Computed values

At the r²SCAN level, Hf5Sn3O [P6_3/mcm, No. 193] shows a Hf 5d PDOS at EF (states/eV/Hf atom) of 0.73, a Sn 5s PDOS at EF (states/eV/Sn atom) of 0.007, a Sn 5p PDOS at EF (states/eV/Sn atom) of 0.094 and an O 2p PDOS at EF (states/eV/O atom) of 0.10.
At the r2SCAN+rVV10 level, GeAs2 [Pbam, No. 55] shows a cell volume per atom of 24.0 Å³/atom.
At the r2SCAN+U+rVV10 level, Fe2InBr6Cl2 [P1, No. 1] shows an electron effective mass along the a axis of 3.3 m₀.
At the r²SCAN level, Ta4MoIr5 [P4/mmm] shows an E_f of -0.57 eV/atom.